Simulation summary

Crystal & Case & Theory & Remark & Share of the mode's kinetic energy (on the defect's F) & Share of the mode's kinetic energy (on a Ga 1.95 Å from the defect's F, the higher in share of 2 such) & Share of the mode's kinetic energy (on a P 2.37 Å from the defect's F) & Share of the mode's kinetic energy (on a Ga 1.95 Å from the defect's F, the lower in share of 2 such) & Share of the mode's kinetic energy (on an N 2.40 Å from the defect's F) & Angle of the motion from the c axis (for the defect's F) [degrees] \\
\hline
gallium nitride & P–F complex (P_N–Fᵢ), charge -1, Cs symmetry, local vibrational mode: the 8th highest of 9, in a phonon gap & DFT (r2SCAN) & the structure may be metastable in r2SCAN & 0.61 & 0.06 & 0.06 & 0.06 & 0.05 & 49 \\